First-principles data

1. GaYGe [P3m1], (11-20) facet, slab thickness = 4.1 Å: LDA (remark: doubtful: it includes the strain energy of another functional's geometry) surface energy 1.2 J/m2
2. Rh2ZrSc [Fm-3m], (1 1 0) facet, slab thickness = 11.4 Å: r2SCAN surface energy 1.5 J/m2
3. β-Be3N2, (10-10) facet, slab thickness = 4.9 Å: r2SCAN+D3(BJ)-ATM surface energy 2.0 J/m2
4. InPd [P213], (0 0 1) facet, slab thickness = 5.2 Å: CHGNet 0.3.0 (machine-learned potential) surface energy 0.3 J/m2
5. AuRh4Ti3 [R-3m], (10-10) facet, slab thickness = 5.0 Å: WC (remark: doubtful: it includes the strain energy of another functional's geometry) surface energy 2.2 J/m2
6. In4NP3 [P3m1], (11-20) facet, slab thickness = 8.0 Å: PBEsol surface energy 0.5 J/m2
7. Bi2ScS4Cl [C2/m], (0 1 0) facet, slab thickness = 9.8 Å: SOGGA (remark: doubtful: it includes the strain energy of another functional's geometry) surface energy 0.7 J/m2
8. RuTi4 [R-3m], (11-20) facet, slab thickness = 4.4 Å: HSE06 (remark: doubtful: it includes the strain energy of another functional's geometry) surface energy 2.3 J/m2